Simulation summary

With r2SCAN, we obtain for monoclinic Y4Ga5Ge2 [P2/m] a shear modulus of elasticity of 41.7 GPa, a Young's modulus of 106 GPa, a Poisson's coefficient ν of 0.27, a mass per unit volume of 5.97 g/cm³, an inverse volume compressibility of 77.3 GPa and a universal anisotropy of 1.1.
Calculations on Y3IrAl3Ge2 [P-62m] with r2SCAN yield a shear modulus of elasticity of 74.5 GPa, a Young's modulus of 180 GPa, a Poisson's coefficient ν of 0.21, a mass per unit volume of 6.42 g/cm³, an inverse volume compressibility of 102 GPa and a universal anisotropy of 0.37.